r²SCAN+rVV10 predicts that Mg2Ga2N in P-3m1 has an energy of formation of -0.44 eV/atom.
DFT-r2SCAN predicts that ReAlGe in I4mm has an energy of formation of -0.26 eV/atom.
r²SCAN+D4 predicts that AlSbBr5 in P-1 has an energy of formation of -0.92 eV/atom.
DFT-r2SCAN predicts that Rb4SrZnO4 in I222 has an energy of formation of -1.56 eV/atom.